First-principles data

PBEsol on HSE06 geometries run on MgO (Fm-3m), Al on Mg's site next to interstitial H, charge +1, spin 1/2, about Cs symmetry, nucleus: Mg with 1 H at 1.84 Å and 6 O at 2.03 to 2.43 Å, 1.84 Å from the atom with the most spin (remark: this charge is never the stable one; the isotropic part lacks core polarization) finished: A_iso(²⁵Mg) = -3.15 MHz, axial component b of the ²⁵Mg hyperfine tensor (A∥ = A_iso + 2b) = -0.90 MHz